Calculated properties

r2SCAN run on glassy InGaZnO4, O atom (bonded to 1 Ga and 3 Zn; 2.98 Å from the defect) at an O vacancy (charge 0; the missing O was bonded to 2 Ga and 1 Zn; nearest metals In at 2.1 Å, Zn at 2.1 Å, Ga at 2.2 Å, Ga at 2.9 Å and In at 3.2 Å) (remark: such values missed their lab check; a learned potential made the glass) finished: ¹⁷O C_Q = -3.56 MHz, quadrupole asymmetry parameter η = 0.45